First-principles data

Sc₆Ta₃C₈Br (P-31m, trigonal)
functional: DFT (r2SCAN)
bulk modulus: 196 GPa

Ba8Ga3 (C2/m), (201) surface
functional: RPBE
remark: relaxed again to a volume 12% larger than its try's
adsorption energy of N by RPBE: -1.15 eV

LiSr₇Cu₁₆O₂₄ (Pmm2, orthorhombic)
functional: r²SCAN+U
volume: 13 Å³/atom

HfTe2 (P-3c1), temperature: 300
functional: Boltzmann equation in PET-MAD, on a structure that the potential relaxed and DFT didn't
remark: without scattering by electrons; metallic, and in good metals electrons carry most of the heat; the lattice part leaves out scattering by electrons, so may be too high
lattice thermal conductivity along b at 300 K by the Boltzmann equation in a learned potential: 4.56 W/(m K)
lattice thermal conductivity along c at 300 K by the Boltzmann equation in a learned potential: 0.60 W/(m K)